DFT results

Q: What does DFT-r2SCAN give for SrTaTeO6 in P-31c?
A: The states at Fermi level with spin-orbit coupling is 0.40 per eV per atom.

Task: estimate the DFT-r2SCAN result for Sc4GeC2 in Cmcm.
Answer: plasma frequency 2.64 eV, rms Fermi velocity 4.27 ×10⁵ m/s, resistivity times mean free path 37.1 ×10⁻¹⁶ Ω m², lowest plasma frequency 1.46 eV, highest plasma frequency 3.93 eV and resistivity times mean free path along best axis 19.7 ×10⁻¹⁶ Ω m²

Q: What does DFT-r2SCAN give for MgTi2Ir3 in P4/mmm (remark: metallic, and in good metals electrons carry most of the heat)?
A: The bulk over shear modulus is 1.92, the longitudinal sound speed is 4.93 km/s, the transverse sound speed is 2.73 km/s, the mean sound speed is 3.05 km/s, the Debye temperature is 368 K and the minimum lattice thermal conductivity is 0.95 W/(m K).

Task: estimate the DFT-r2SCAN result for V12Al3Sb in Pmmm.
Answer: nearest neighbours (V–V) 2.29 Å, nearest neighbours (V–Al) 2.65 Å and nearest neighbours (V–Sb) 2.73 Å

Q: What does DFT-r2SCAN give for FeCo5In4 in P4/mmm?
A: The electrons per atom (filled shells, In 5p) is 2.4 and the band centre from the Fermi level (filled shells, In 5p) is -4.01 eV.

Task: estimate the DFT-r2SCAN result for ZrNbFe2 in Fm-3m.
Answer: colour CIELAB (L*) 81, colour CIELAB (a*) 0.00, colour CIELAB (b*) 0.00 and colour CIELAB (C*) 0.00

Task: estimate the DFT-HSE06 result for NiHfTe2 in Cmce.
Answer: calculated band gap 0.0 eV

Q: What does DFT-r2SCAN give for Ca3MnGa3Ge2 in P-62m?
A: The plasma frequency is 2.54 eV, the rms Fermi velocity is 4.17 ×10⁵ m/s, the resistivity times mean free path is 36.5 ×10⁻¹⁶ Ω m², the lowest plasma frequency is 1.87 eV, the highest plasma frequency is 2.81 eV and the resistivity times mean free path along best axis is 30.7 ×10⁻¹⁶ Ω m².